Calculated properties

amorphous SiO2 surface bearing 4.1 OH groups per nm², reaction O-H* + Ru(EtCp)2 → O-Ru(EtCp)* + EtCpH (Ru(EtCp)2 = bis(ethylcyclopentadienyl)ruthenium) at a full inhibitor layer of benzotriazole (bound by benzotriazole + OH* → C6H4N3* + H2O; 2.1 per nm²), 1.45 nm² of surface per supercell by r2SCAN+rVV10 (remark: an unconfirmed saddle; one patch of a glass that a learned potential made; the slab has a lower form) => Bader charge of the reacting O atom at the transition state -1.44 e, Bader charge of the reacting H atom at the transition state 0.43 e, Bader charge of the reacting Ru atom at the transition state 0.78 e, Bader charge of the reacting C atom at the transition state -0.20 e
Cu(111)-supported Al6 cluster, putative global minimum, unreacted with the surface by RPBE (remark: the same calculation in r2SCAN+rVV10 missed its lab check; a larger cell may hold a lower, longer shape) => Eb = [n E_adatom/slab − E_cluster/slab − (n − 1) E_slab]/n 0.49 eV, single-atom removal energy, referenced to an isolated adatom on the surface 0.77 eV, energy per metal atom referenced to the bulk phase of the metal 0.03 eV, mean adsorption energy per atom relative to free atoms (positive = exothermic) 3.13 eV, fragmentation energy into adsorbed clusters of 4 and 2 atoms 1.26 eV, fragmentation energy into adsorbed clusters of 3 and 3 atoms 1.33 eV